{"compound": "gas-phase ion-pair formation e⁻ + Sn(tBu)(NMe2)2 → Sn(tBu)(NMe2)⁻ + NMe2⁺ (rearranged) + e⁻", "method": "r²SCAN-D4//ωB97X-D3(BJ)", "remark": "not checked against measurements", "0 K thermochemical limit for the reaction [eV]": 6.42}
{"compound": "the gas-phase dissociative electron attachment e⁻ + LaPhCl2 → LaPhCl + Cl⁻", "method": "B2GP-PLYP-D3(BJ)//ωB97X-D3(BJ)", "remark": "not checked against measurements", "0 K thermochemical limit for the reaction [eV]": 1.82}
{"compound": "the gas-phase ion-pair formation e⁻ + Zr(NMe2)(OH)3 → Zr(OH)3⁻ + NMe2⁺ (rearranged) + e⁻", "method": "ωB97M-V//ωB97X-D3(BJ)", "remark": "not checked against measurements", "0 K thermochemical limit for the reaction [eV]": 9.18}
{"compound": "gas-phase dissociative ionization e⁻ + Co(CO)2(NO)(SMe2) → Co(CO)2(SMe2) + NO⁺ + 2 e⁻", "method": "PBE0-D3(BJ)//ωB97X-D3(BJ)", "remark": "not checked against measurements", "0 K thermochemical limit for the reaction [eV]": 11.45}
{"compound": "gas-phase ion-pair formation e⁻ + AsH2(hmds) → AsH(hmds)⁺ + H⁻ + e⁻", "system": "hmds: bis(trimethylsilyl)amido", "method": "ωB97M-V//ωB97X-D3(BJ)", "remark": "not checked against measurements", "0 K thermochemical limit for the reaction [eV]": 8.71}
{"compound": "gas-phase dissociative electron attachment e⁻ + V(OH)(OEt)3 → V(OH)(OEt)2 + OEt⁻", "method": "ωB97M-V//ωB97X-D3(BJ)", "remark": "not checked against measurements", "0 K thermochemical limit for the reaction [eV]": 1.76}
{"compound": "the gas-phase dissociative ionization e⁻ + Co(CO)2(NO)(thf) → Co(CO)2(thf)⁺ + NO + 2 e⁻", "system": "thf: tetrahydrofuran", "method": "B2GP-PLYP-D3(BJ)//ωB97X-D3(BJ)", "remark": "not checked against measurements", "0 K thermochemical limit for the reaction [eV]": 7.19}
{"compound": "gas-phase dissociative electron attachment e⁻ + V(NtBu)F3 → V(NtBu)F2⁻ + F", "method": "ωB97M-V//ωB97X-D3(BJ)", "remark": "not checked against measurements", "0 K thermochemical limit for the reaction [eV]": 3.05}
{"compound": "dissociative electron attachment to gas-phase SbCl₂(NiPr₂) yielding SbCl(NiPr₂)⁻ + Cl", "method": "r²SCAN-D4//ωB97X-D3(BJ)", "remark": "not checked against measurements", "0 K thermochemical limit for the reaction [eV]": 2.04}
{"compound": "gas-phase ion-pair formation e⁻ + NbCl4(NHtBu) → NbCl4⁻ + NHtBu⁺ (rearranged) + e⁻", "method": "B2GP-PLYP-D3(BJ)//ωB97X-D3(BJ)", "remark": "not checked against measurements", "0 K thermochemical limit for the reaction [eV]": 5.31}
{"compound": "gas-phase dissociative ionization e⁻ + CoCp(CO)(OH2) → Co(CO)(OH2)⁺ + Cp + 2 e⁻", "method": "r²SCAN-D4//ωB97X-D3(BJ)", "remark": "not checked against measurements; a ground state's spin is unsure", "0 K thermochemical limit for the reaction [eV]": 9.37}
{"compound": "gas-phase ion-pair formation e⁻ + SeMe(OSiMe3) → SeMe⁻ + OSiMe3⁺ (rearranged) + e⁻", "method": "CCSD(T)//ωB97X-D3(BJ)", "remark": "not checked against measurements", "0 K thermochemical limit for the reaction [eV]": 7.17}
{"compound": "the gas-phase dissociative ionization e⁻ + TiCp(NMe2) → TiCp + NMe2⁺ (rearranged) + 2 e⁻", "method": "ωB97M-V//ωB97X-D3(BJ)", "remark": "not checked against measurements; a ground state's spin is unsure", "0 K thermochemical limit for the reaction [eV]": 9.43}
{"compound": "gas-phase dissociative ionization e⁻ + TeCl(NEt2) → TeCl⁺ + NEt2 + 2 e⁻", "method": "B2GP-PLYP-D3(BJ)//ωB97X-D3(BJ)", "remark": "not checked against measurements", "0 K thermochemical limit for the reaction [eV]": 10.83}
{"compound": "gas-phase dissociative ionization e⁻ + AsMe2(NHtBu) → AsMe2⁺ + NHtBu + 2 e⁻", "method": "ωB97M-V//ωB97X-D3(BJ)", "remark": "not checked against measurements", "0 K thermochemical limit for the reaction [eV]": 10.48}
{"compound": "gas-phase dissociative electron attachment e⁻ + AsMe2(OSiMe3) → AsMe2⁻ + OSiMe3", "method": "ωB97M-V//ωB97X-D3(BJ)", "remark": "not checked against measurements", "0 K thermochemical limit for the reaction [eV]": 3.09}
{"compound": "gas-phase dissociative ionization e⁻ + AsMe2(OiPr) → AsMe2 + OiPr⁺ (rearranged) + 2 e⁻", "method": "CCSD(T)//ωB97X-D3(BJ)", "remark": "not checked against measurements", "0 K thermochemical limit for the reaction [eV]": 8.90}
{"compound": "gas-phase ion-pair formation e⁻ + SeCl(SMe) → SeCl⁻ + SMe⁺ (rearranged) + e⁻", "method": "ωB97M-V//ωB97X-D3(BJ)", "remark": "not checked against measurements", "0 K thermochemical limit for the reaction [eV]": 7.85}
{"compound": "the gas-phase dissociative electron attachment e⁻ + SeCl(NiPr2) → SeCl⁻ + NiPr2", "method": "B2GP-PLYP-D3(BJ)//ωB97X-D3(BJ)", "remark": "not checked against measurements", "0 K thermochemical limit for the reaction [eV]": 0.00}
{"compound": "gas-phase dissociative electron attachment e⁻ + GaMe2(iPr-amd) → GaMe2 + iPr-amd⁻", "system": "iPr-amd: N,N'-diisopropylacetamidinato", "method": "PBE0-D3(BJ)//ωB97X-D3(BJ)", "remark": "not checked against measurements", "0 K thermochemical limit for the reaction [eV]": 2.39}
{"compound": "the gas-phase dissociative electron attachment e⁻ + ScCl2(NMe2) → ScCl(NMe2)⁻ + Cl", "method": "B2GP-PLYP-D3(BJ)//ωB97X-D3(BJ)", "remark": "not checked against measurements", "0 K thermochemical limit for the reaction [eV]": 4.52}
{"compound": "gas-phase dissociative ionization e⁻ + Ni(CO)2(NCMe) → Ni(CO)2⁺ + MeCN + 2 e⁻", "system": "NCMe: acetonitrile", "method": "B2GP-PLYP-D3(BJ)//ωB97X-D3(BJ)", "remark": "not checked against measurements", "0 K thermochemical limit for the reaction [eV]": 10.12}
{"compound": "the gas-phase dissociative ionization e⁻ + SbMe2(NEtMe) → SbMe(NEtMe) + CH3⁺ + 2 e⁻", "method": "B2GP-PLYP-D3(BJ)//ωB97X-D3(BJ)", "remark": "not checked against measurements", "0 K thermochemical limit for the reaction [eV]": 12.15}
{"compound": "gas-phase dissociative electron attachment e⁻ + WCl5(NEt2) → WCl4(NEt2)⁻ + Cl", "method": "PBE0-D3(BJ)//ωB97X-D3(BJ)", "remark": "not checked against measurements", "0 K thermochemical limit for the reaction [eV]": -0.54}